carbon (Fd-3m), 1/2[1-10](111) slip, in the shuffle set, with 2×10²⁰ free holes per cm³ by HSE06 on r²SCAN geometries (remark: not checked against measurements) => γus (normal relaxation only) 10009 mJ/m²
copper (Fm-3m), 1/6[11-2](111) slip, under 3% tensile strain along the plane's normal, counting the work against that constant stress by PBEsol on r²SCAN geometries (remark: not checked against measurements) => γus (normal relaxation only) 149 mJ/m², generalised stacking fault energy at complete slip, with relaxation restricted to the normal direction 36.6 mJ/m²
Ni2Si (Pnma), slip by [010] on (001), between atomic planes 0.61 Å apart, axes b < a < c by r²SCAN (remark: not checked against measurements) => γus (normal and lateral relaxation) 1642 mJ/m², fraction of the full slip at which the generalized stacking fault energy peaks, also relaxed laterally 0.5
germanium (Fd-3m), 1/6[11-2](111) slip, in the glide set, under 2% compressive biaxial strain in the plane by r²SCAN (remark: not checked against measurements) => γus (normal relaxation only) 1746 mJ/m², fraction of the full slip at which the generalized stacking fault energy peaks, relaxed only along the normal 0.5, τ_max (relaxed only along the normal) 24.65 GPa, generalised stacking fault energy at complete slip, with relaxation restricted to the normal direction 59.9 mJ/m²
scandium trialuminide (Pm-3m), 1/6[11-2](111) slip, between atomic planes 2.36 Å apart by PBEsol on r²SCAN geometries (remark: not checked against measurements) => γus (normal relaxation only) 571 mJ/m², generalised stacking fault energy at complete slip, with relaxation restricted to the normal direction 522 mJ/m²
aluminum arsenide (F-43m), 1/6[11-2](111) slip, in the glide set, with 2×10²⁰ free holes per cm³ by HSE06 on r²SCAN geometries (remark: not checked against measurements) => γus (normal relaxation only) 1248 mJ/m², generalised stacking fault energy at complete slip, with relaxation restricted to the normal direction 21.3 mJ/m²
nickel disilicide (Fm-3m), 1/2[1-10](111) slip, between atomic planes 1.55 Å apart, under 3% compressive strain along the plane's normal, counting the work against that constant stress by r²SCAN (remark: not checked against measurements) => γus (normal relaxation only) 1464 mJ/m², fraction of the full slip at which the generalized stacking fault energy peaks, relaxed only along the normal 0.5, τ_max (relaxed only along the normal) 15.70 GPa
tungsten (Im-3m), 1/2[1-11](110) slip, under 3% compressive strain along the plane's normal, counting the work against that constant stress by r²SCAN (remark: not checked against measurements) => γus (normal relaxation only) 2246 mJ/m², fraction of the full slip at which the generalized stacking fault energy peaks, relaxed only along the normal 0.5, τ_max (relaxed only along the normal) 27.29 GPa
hafnium diboride (P6/mmm), 1/3[11-2-3](01-11) slip, between atomic planes 1.43 Å apart by RPBE on r²SCAN geometries (remark: not checked against measurements) => γus (normal relaxation only) 4040 mJ/m²
titanium mononitride (Fm-3m), 1/2[1-10](110) slip, under 2% compressive biaxial strain in the plane by LDA on r²SCAN geometries (remark: not checked against measurements) => γus (normal relaxation only) 1763 mJ/m²
Cu-Au compound Cu3Au (Pm-3m), 1/2[1-10](111) slip, between atomic planes 2.12 Å apart, under 2% tensile biaxial strain in the plane by LDA on r²SCAN geometries (remark: not checked against measurements) => γus (normal relaxation only) 653 mJ/m², generalised stacking fault energy at complete slip, with relaxation restricted to the normal direction 173 mJ/m²
tin (I41/amd), glide by [10-1] on the (101) slip plane by r²SCAN (remark: not checked against measurements) => γus (normal relaxation only) 306 mJ/m², fraction of the full slip at which the generalized stacking fault energy peaks, relaxed only along the normal 0.5, τ_max (relaxed only along the normal) 2.64 GPa
gallium(III) arsenide (F-43m), 1/2[1-10](111) slip, in the shuffle set, with 10×10²⁰ free holes per cm³ by LDA on r²SCAN geometries (remark: not checked against measurements) => γus (normal relaxation only) 1164 mJ/m²
BeO (P63mc), slip by 1/3[-1-123] on (11-22), between atomic planes 0.86 Å apart by LDA on r²SCAN geometries (remark: not checked against measurements) => γus (normal relaxation only) 3465 mJ/m²
indium(III) phosphide (F-43m), 1/2[1-10](111) slip, in the shuffle set, with 2×10²⁰ free electrons per cm³ by HSE06 on r²SCAN geometries (remark: not checked against measurements) => γus (normal relaxation only) 1027 mJ/m²
stannic oxide (P42/mnm), glide by [001] on the (010) slip plane, between atomic planes 0.92 Å apart by r²SCAN (remark: not checked against measurements) => γus (normal and lateral relaxation) 2628 mJ/m², fraction of the full slip at which the generalized stacking fault energy peaks, also relaxed laterally 0.5